Computed values

HSE06 gives a regular Si atom (as a self-trapping site) near the interface of SiO2 on the polar faces of 4H-SiC (1.4 Å into the amorphous SiO2 from interface 1, the Si face, (0001), of 4H-SiC against SiO2, at a site bonded to 4 O, Fermi level at the VBM of 4H-SiC) (remark: one site in one model; not checked against measurements) a formation energy of the 0 charge state from the as-built neutral site of 0.00 eV.

r2SCAN+rVV10//rev-vdW-DF2 predicts that the reaction Ti(N(CH3)2)2(NH3)(Cp)* → Ti(HN(CH3)2)(N(CH3)2)(NH2)(Cp)* on N/Ti-terminated TiN(100) (remark: the same calculation in rev-vdW-DF2 missed its lab check; only an estimate, as no saddle converged; further bonds break past the saddle) has a reaction barrier measured from the adsorbed reactant of 1.13 eV.

rev-vdW-DF2 gives MoO2(acac)2 adsorbed on Mo(321) precovered with 9.0 NH per nm² (1.67 nm² cell, acac: acetylacetonate) (remark: the layer rearranges into a higher form than its reference, and a lower one may exist; the search may have missed a lower arrangement of the layer) a net charge of the adsorbed species by Bader analysis of -2.34 e, a change in work function due to adsorption of 0.14 eV and a highest-frequency harmonic mode of the adsorbate of 3108 cm⁻¹.

r2SCAN gives an N vacancy near the interface of Si3N4 on the polar faces of Al0.25Ga0.75N (5.9 Å into the Al0.25Ga0.75N from interface 2, the N face, (000-1), of Al0.25Ga0.75N against Si3N4, total charge +1, reaction: the N vacancy + H2 → 2 H on its cations) (remark: one path at one site in one model; the start is hardly a minimum; not checked against measurements) a forward barrier height of 0.00 eV and a ΔE_rxn of -2.23 eV.

ωB97M-V/SMD//B3LYP-D4 predicts that the O-O-bond-conserving cleavage of the Si-N bond of Si(NHSiH3)(NH2)2-NH2 by anionic HO2⁻ in water (cluster model of silicon nitride) (associative attack at 1 molar etchant, with 3 more water molecules included explicitly) (remark: this method missed its lab check; the change with temperature is unreliable; ωB97M-V's Si-N barriers are far below those from measured etch rates) has a ΔG‡ at 80 °C (maximum rise in G from the reactants or any prior minimum) of 49.3 kJ mol⁻¹ and a log₁₀(k_TST/s⁻¹) per bond (80 °C, [etchant] = 1 M) of 5.6.

ωB97M-V//ωB97X-D3(BJ) gives the gas-phase adduct of Ti(OH)2F2 with H2O preceding protonolysis to Ti(OH)3F and HF (spin multiplicity 1) (remark: not checked against measurements) a relative enthalpy at 298 K (vs. separated reactants) of -40.4 kJ mol⁻¹.

HSE06 on r2SCAN geometries gives an In atom (bonded to 6 O; 3.75 Å from the defect) at an O vacancy (charge +2; the missing O was bonded to 2 In and 1 Ga; nearest metals Ga at 2.0 Å, In at 2.3 Å, In at 2.6 Å, Ga at 2.9 Å and Ga at 3.7 Å) in amorphous In-Ga oxide (In:Ga = 2:1) (remark: such values missed their lab check, which had only other elements; a learned potential made the glass) a ¹¹⁵In quadrupole coupling C_Q (eQV_zz/h) of -242 MHz.

HSE06 gives a defect pair of a Ca substitutional on Zr and an O vacancy in monoclinic ZrO2 (space group P2_1/c) (charge +1, spin 1/2, on the O site with 3 Zr at a mean 2.09 Å, about C1 symmetry, nucleus: Ca with 6 O at 2.21 to 2.33 Å, part of the defect, 2.27 Å from the atom with the most spin) (remark: this charge is never the stable one) a quadrupole coupling constant e²qQ/h of ⁴³Ca of -5.88 MHz, an EFG asymmetry parameter η of 0.49, a ∫(ρ↑ − ρ↓) dV over the atom's Voronoi cell of 0.000 electrons, a site-projected net spin of s character (PAW sphere) of -0.001 electrons and a d-orbital spin population in the atom's PAW sphere of -0.001 electrons.

r2SCAN+rVV10 predicts that 2H-stacked WS2 (P63/mmc) in which tellurium substitutes for 2.08% of the sulfur atoms (impurity density 7.7×10²⁰ cm⁻³) (bulk vdW solid, neutral dopant array, undoped-host lattice parameters from r2SCAN+rVV10, site point group 3m) (remark: not checked against measurements) has an average first-shell distance around tellurium of 2.694 Å, a displacement of the Te atom from its ideal lattice site of 0.35 Å and an average bond length of the replaced host atom before doping of 2.409 Å.

r2SCAN predicts that a defect pair of a Hf vacancy and interstitial H in HfO2 (space group Pca2_1) (charge state -1, C1 symmetry) has a H-O bond distance at the defect site of 0.978 Å, a H...O separation between the hydrogen of the defect and the closest acceptor it points towards of 2.042 Å, an O–O bond length at the defect of 1.487 Å and a total spin magnetic moment of 0 μB.

HSE06 ΔSCF on r2SCAN geometries predicts that an O atom (neighbours Ga at 1.89 Å (which has 4 O), Zn at 2.07 Å (5 O), Zn at 2.09 Å (4 O), In at 2.20 Å (6 O)) in amorphous indium gallium zinc oxide with an atomic ratio of In:Ga:Zn = 2:1:3 (pristine structure from quench run 5) (remark: not checked against measurements; a learned potential made the glass) has an O 1s core-level shift (CLS) from the mean O binding energy in the pristine film of -0.13 eV.

PW6B95-D3(BJ)//ωB97X-D3(BJ) gives the gas-phase conversion of NiCl2 to Ni(CH3CH2O)Cl via protonolysis by CH3CH2OH with release of HCl (remark: the same calculation in ωB97M-V missed its lab check on transition metals' reaction enthalpies) an enthalpy change of the reaction at 298 K of 50.3 kJ mol⁻¹.